shorted capacitor of wurtzite Al0.67Sc0.33N (0001) on Pt(111) and under Ti(0001), 8 cation planes thick, ordered alloy with zigzag chains of the rarer cation, fcc Pt and hcp Ti strained to fit the film, single domain, at the bottom electrode / spin-polarized r2SCAN+rVV10 on geometries relaxed without spin (remark: the same calculation in r2SCAN+rVV10 missed its lab check; an electrode reconstructed; an interface reacted; includes any change in the interface's bonding) / n-type SBH difference between polarization states (away from minus toward the electrode) -0.77 eV
ferroelectric Pca2_1 Hf0.5Zr0.5O2(001) film sandwiched between W(110) electrodes under short-circuit conditions, 8 cation planes thick, ordered alloy, bcc W strained to fit the film, abrupt single-domain model, polarization counted from cubic fluorite, with 1/2 O added and 1/2 H added for each outermost cation at its top interface, at the top electrode / LDA on r2SCAN+rVV10 geometries (remark: the same calculation in r2SCAN+rVV10 missed its lab check; includes any change in the interface's bonding) / n-type SBH difference between polarization states (away from minus toward the electrode) -0.11 eV
a shorted capacitor of polar (Pca21) HfO2 (001) between Cu(111) electrodes, 8 cation planes thick, fcc Cu strained to fit the film, abrupt single-domain model, polarization counted from cubic fluorite / LDA on r2SCAN+rVV10 geometries (remark: the same calculation in r2SCAN+rVV10 missed its lab check; the electrode is strained by up to 5.3%; includes any change in the interface's bonding) / n-type SBH difference between polarization states (away from minus toward the electrode) -0.54 eV
short-circuited RuAl(110)/ZrO2(001)/RuAl(110) capacitor with a ferroelectric Pca2_1 film, film: 8 cation layers, single domain, electrodes: CsCl-type RuAl strained to film, interfaces: abrupt, polarization reference: cubic fluorite / LDA on r2SCAN+rVV10 geometries (remark: the same calculation in r2SCAN+rVV10 missed its lab check; includes any change in the interface's bonding) / n-type SBH difference between polarization states (away from minus toward the electrode) -0.39 eV